Simulation summary

Q: What does PBEsol on rescaled r2SCAN geometries give for the defect pair of copper and off-center fluorine, each replacing one aluminum atom, in Al (space group Fm-3m) (2.40 Å pair in a 108-site cell, parent sites 2.82 Å apart, no host atom common to both first shells, F–Al coordination number 2) (remark: the same calculation in r2SCAN missed its lab check on indium's pairs in Cu and Ag; takes r2SCAN's k-mesh correction, which is too large for this functional; may include binding to the vacancy beside F; may not be converged with the k-mesh)?
A: The binding energy E_b (positive values indicate an attractive interaction) is 0.094 eV.